Q: What does r2SCAN give for Se substituting for Br (next to 3 Pb) in a sheet of CaPb2Br6 (1 in 18)?
A: The net μ_spin per cell is 1 μB and the maximum local spin moment is 0.451 μB.

Q: What does r2SCAN give for the trigonal SrGeTeO6(11-20) surface (P312) (10.2 Å film)?
A: The E_vac − E_VBM is 7.1 eV.

Task: estimate the SevenNet-0 (machine-learned potential) result for Zr substituting for Hf (site 2 of 3) in Hf6C5 (R-3m) (1 in 18).
Answer: substitution energy 0.1 eV

Q: What does r2SCAN give for the trigonal Si3CGe2(11-20) surface (P3m1) (7.3 Å film)?
A: The E_vac − E_VBM is 4.8 eV.

Q: What does r2SCAN give for rhombohedral Ga5Al2P7 (R3m)?
A: The unit cell dimension a is 3.861 Å and the cell parameter along the c axis is 66.19 Å.

Q: What does r2SCAN give for Pd_Ni^0 in cubic MgScPdNi (F-43m) (32-atom cell)?
A: The mean radial displacement of the defect's first coordination shell (positive outward) is 0.036 Å and the largest host-atom relaxation distance is 0.044 Å.

Q: What does HSE06 give for the orthorhombic In3Ga2As3Sb2(010) surface (Imm2) (6.5 Å film)?
A: The calculated lowest direct band-gap energy E_dir is 0.544 eV.

Task: estimate the PBEsol+DMFT result for tetragonal MgCuO2 (P4/mmm).
Answer: largest persistent d-electron local moment in the paramagnet 0.916 μB and maximum short-time (τ = 0) d-shell moment 0.959 μB

Q: What does r2SCAN give for V_Ag^0 in tetragonal TiAgAl2 (I-4m2) (36-atom cell)?
A: The mean radial displacement of the defect's first coordination shell (positive outward) is -0.013 Å and the largest host-atom relaxation distance is 0.138 Å.

Q: What does PBEsol give for Cd substituting for Ag in AgAl4 (I4/mmm) (1 in 5) (remark: doubtful)?
A: The density of states within about 0.4 eV of the Fermi energy is 0.354 states/eV per atom.

Q: What does r2SCAN give for the (010) surface of Rb2P2MnS6 (P21/c) (18.3 Å film)?
A: The E_vac − E_VBM is 4.4 eV.

Task: estimate the PBEsol result for a neutral Co-on-Al antisite (11-fold site) in NbCoAl5 (P4/mmm) (28-atom cell).
Answer: density of states within about 0.4 eV of the Fermi energy 0.448 states/eV per atom

Q: What does TASK give for rhombohedral CsAcSSe (R3m) (remark: doubtful)?
A: The m_h* (harmonic average over directions) is 1.256 mₑ.

Q: What does r2SCAN give for tetragonal V3Cr2Al (P4/mmm)?
A: The atomic volume is 13 A^3/atom.

Task: estimate the r²SCAN+D3(BJ) result for monoclinic W2SnS4Se2 (Cm).
Answer: calculated lowest direct band-gap energy E_dir 0.636 eV

Task: estimate the r2SCAN result for Ar_i^0 in monoclinic Ti8PdSi2Sb4 (C2) (30-atom cell, from the pure elements).
Answer: defect formation enthalpy ΔH_f 5.3 eV

Q: What does mBEEF give for Co_Fe in monoclinic Sc3FeSi3 (C2/m) (1 in 6) (remark: doubtful: it includes the strain energy of another functional's geometry)?
A: The substitution energy is -0.6 eV.

Task: estimate the PBEsol+SOC result for the tetragonal FeCoPd2(100) surface (I4/mmm) (3.7 Å film).
Answer: magnetization M 1.5 μB per atom

Q: What does HSE06 give for triclinic Mg2Cd6TeSSe6 (P1)?
A: The formation enthalpy is -0.9 eV/atom.

Task: estimate the HSE06+SOC result for a neutral Sn interstitial in Cs2SnHgBr6 (Fm-3m) (40-atom cell).
Answer: maximum local spin moment 0.393 μB and highest atom-resolved orbital moment m_L in absolute value 0.040 μB

Q: What does r2SCAN give for the trigonal ScGaAl2O6(10-10) surface (P-3m1) (5.4 Å film)?
A: The mean nearest-neighbour (NN) spacing is 1.849 Å, the film thickness t from the outermost nuclear positions is 4.710 Å and the minimum nearest-neighbour distance is 1.714 Å.

Task: estimate the PBEsol+D3 result for N_i^0 in monoclinic In3GaAl3N7 (Cm) (42-atom cell).
Answer: net μ_spin per cell 1.001 μB and maximum local spin moment 0.148 μB

Task: estimate the r²SCAN+rVV10 result for V_O^0 in rhombohedral TlCoB2O6 (R-3) (30-atom cell).
Answer: net μ_spin per cell 10 μB and maximum local spin moment 2.891 μB

Q: What does PBEsol give for Pt5PbP (P4/mmm)?
A: The atomic volume is 16 A^3/atom.